First-principles data

Formula	Symmetry	Method	ΔEf [eV/atom]
ScPd2Au	P4/mmm	PBEsol	-0.87